When Hf₃TiS₄Se₄ (#164) is calculated with rev-vdW-DF2, the volume is 22.6 Å³ per atom. When C₁₀H₆Tl₂F₄N₄ (#12) (under 2 GPa) is calculated with HSE06+D3(BJ) (remark: without LO-TO splitting), the highest optical phonon frequency at Γ is 3323 1/cm. We ran r2SCAN meta-GGA on BeP₂ (#14) (under 5 GPa) and found that its hole eff. mass (directional harmonic avg.) is 0.406 m_0. We ran HSE06+D3(BJ) on Zr₂TiSe₃Te₃ (#156) (under 4.5 GPa) and found that its N(E) within ~0.2 eV of E_F is 0.175 states/eV per atom. When PtTa₂S₂Se₄ (#156) is calculated with HSE06+D3(BJ), the calculated energy gap is 0.00 eV. We ran MACE-MPA-0 (machine-learned potential) on NdYIn₂Al₄ (#123) (remark: without LO-TO splitting) and found that its highest optical phonon frequency at Γ is 232 1/cm. When Ta₂Ru₃ (#12) is calculated with DFT (PBEsol), the E_f is -0.13 eV atom⁻¹. We ran rVV10 on SnVS₂Se₂ (#187) and found that its total magnetic moment per atom is 0.19 Bohr magnetons per atom. We ran HSE06 hybrid DFT on TlAlPAs (#25) and found that its calculated energy gap is 0.69 eV. We ran DFT (PBEsol) on BaNiGe₂ (#63) and found that its E_f is -0.51 eV atom⁻¹. When VZrCN (R3m) (+0.5% uniaxial strain along [0001]) is calculated with DFT (PBEsol), the calculated energy gap is 0.00 eV. We ran SCAN on NbAu₇ (#225) (remark: doubtful: it includes the strain energy of another functional's geometry) and found that its E_f is 0.12 eV atom⁻¹.